DFT results

Zr₂PtS₆ (zirconium platinum sulfide) (P3̄m1) by LAK -> theoretical direct gap Eg,dir 1.667 eV
Y₆LuScO₂ (yttrium lutetium scandium oxide) (Fm3̄m) by rVV10 -> N(E) within ~0.4 eV of EF 1.169 states/eV per atom, enthalpy of mixing ΔH_mix from the Pm3̄m end members Y₃ScO and Y₃LuO 1.044 meV/atom
Al₃BN₂P₂ (P4̄m2), +1.6% (001) biaxial strain by DFT (PBEsol) (remark: without LO-TO splitting) -> highest Γ-point phonon frequency 700 cm⁻¹
CsAsN2 (Fd-3m) by r2SCAN meta-GGA (remark: doubtful: two programs disagree under PBEsol; without LO-TO splitting) -> highest Γ-point phonon frequency 1107 cm⁻¹
CdZnGe2As4 (I-4) by DFT (PBEsol) -> volume per atom 23.7 Å³ per atom
K₂YInO₄ (potassium yttrium indium oxide) (P2/m) by r2SCANh -> theoretical direct gap Eg,dir 4.139 eV
Mo-Ru-Ag compound Mo₆RuAg (Pm3̄) by DFT (PBEsol) -> theoretical band gap 0.00 eV
ordered Ga₀.₂Al₀.₈N (Imm2) by DFT (PBEsol) -> isotropic aggregate VS 5.494 km/s, Debye temperature from elastic constants 825.7 K
Rb₂TeO₃ (P321), +1.5% (0001) biaxial strain, out-of-plane dimension fixed by HSE06+BSE -> binding energy of the lowest zero-momentum exciton 1.865 eV, optical gap (lowest bright exciton) 3.374 eV, refractive index at 589 nm including excitonic effects 1.817
CuAlS₂ (copper aluminum sulfide) (P6₃/mmc), -1.2% axial strain in the [112̄0] direction by GAM -> lowest zone-center optical phonon frequency (negative if imaginary) 25.37 cm⁻¹, relative permittivity εr (electronic contribution, averaged over directions) 6.145, directionally averaged long-wavelength refractive index 2.479; vs observed: unstrained CuAlS2 (chalcopyrite, I-42d): refractive index = 2.4
Cd3Zn2Se2Te3 (R3m), +1.5% biaxial strain in the (0001) plane by HSE06 hybrid DFT -> volume per atom 30.8 Å³ per atom
BaMgCu (P4/nmm) by HSE06 hybrid DFT -> N(E) within ~0.4 eV of EF 0.655 states/eV per atom
KNa2ZnH5 (Immm), -1% biaxial strain in the (001) plane by r2SCAN meta-GGA -> lowest zone-center optical phonon frequency (negative if imaginary) 83.64 cm⁻¹, relative permittivity εr (electronic contribution, averaged over directions) 3.828, directionally averaged long-wavelength refractive index 1.956
RbCsMgCl4 (I4mm) by HSE06 hybrid DFT -> theoretical direct gap Eg,dir 6.401 eV
ordered Mg₀.₂₅Cd₀.₂₅Hg₀.₅S (I4̄2m) by HSE06 hybrid DFT -> volume per atom 25.0 Å³ per atom
ScZrSi₂As₂ (P4mm) by DFT-LDA -> heat of formation -0.76 eV/atom
Ca₆ZrSe₈ (calcium zirconium selenide) (Fm3̄m), +2.4% (111) biaxial strain by DFT (PBEsol) -> static dielectric constant ε0 14.6
MgTiO₃ (magnesium titanium oxide) (R3c), in the MgSnO₃ lattice by r2SCAN meta-GGA -> avg. NN distance rNN 1.923 Å, mean distance between the titanium site and the 6 closest atoms 2.050 Å
AlTiTa (P4/nmm) by DFT (PBEsol) -> volume per atom 16.7 Å³ per atom
CsNaO (cesium sodium oxide) (P4/nmm) by DFT-LDA (remark: doubtful: it relaxed to a cell whose proportions differ from the given one's by over 8%) -> heat of formation -1.48 eV/atom
ordered ZnSe₀.₇₅Te₀.₂₅ (P3m1) by revPBE0 -> theoretical direct gap Eg,dir 2.262 eV
ordered Mg₀.₅Hg₀.₅S₀.₂₅Se₀.₇₅ (P3m1), -3% (101̄0) biaxial strain by HSE06 hybrid DFT -> theoretical band gap 0.89 eV
tetragonal scheelite BiVO₄, -2% (001) biaxial strain by r2SCAN meta-GGA -> ε⊥ (normal to the (001) plane) 2.279 %
Pd-Ni-Au-Sn compound PdNiAuSn (I4̄m2) by DFT (PBEsol) -> lowest zone-center optical phonon frequency (negative if imaginary) 115.2 cm⁻¹